Calculated properties

r2SCAN+rVV10 gives B2S3 (R-3c, no. 167) an average electron effective mass of 0.40 mₑ.